DFT results

hydroxyl-covered (0001) face of alpha-Al$_{2}$O$_{3}$ with 15.3 bridged OH groups/nm², those unreacted O-H bonds that were held in place (19 per cell) around the step O-H* + SiH3(NSi2H6) → O-SiH3* + disilazane, 1.4 nm² cell by finite-field PBEsol (remark: not checked against measurements; the product may have lower forms; each bond is taken as a local mode) → total IR absorption intensity of these bonds' stretches in the step's product state (E-field along the surface normal) 112 km/mol
dimerized Si(100) slab (2×1 reconstruction, one terminal H per dimer atom), those unreacted Si-H bonds that were held in place (6 per cell) around the step Si-H* + MoO2Cl2 → Si-MoO2Cl* + HCl, 1.2 nm² cell by finite-field PBEsol (remark: not checked against measurements; another conformer than in r2SCAN+rVV10; the product may have lower forms; each bond is taken as a local mode) → total IR absorption intensity of these bonds' stretches in the step's product state (E-field along the surface normal) 33 km/mol
amorphous HfO2 with 6.7 OH per nm², those unreacted O-H bonds that were held in place (4 per cell) around the step O-H* + HfCl4 → O-HfCl3* + HCl, 1.2 nm² cell by finite-field PBEsol (remark: not checked against measurements; one small patch, and a learned potential made the glass; each bond is taken as a local mode) → total IR absorption intensity of these bonds' stretches in the step's initial state (E-field along the surface normal) 313 km/mol
α-cristobalite SiO2(101) with 4.9 single silanols per nm², those unreacted O-H bonds that were held in place (5 per cell) around the step O-SiMe3* + SiH2(NEt2)2 → O-SiH2(NEt2)* + SiMe3(NEt2) (earlier: SiMe3(NMe2) binds at O-H and loses NMe2 as HNMe2), 1.6 nm² cell by finite-field PBEsol (remark: not checked against measurements; the product may have lower forms; each bond is taken as a local mode) → total IR absorption intensity of these bonds' stretches in the step's product state (E-field along the surface normal) 19 km/mol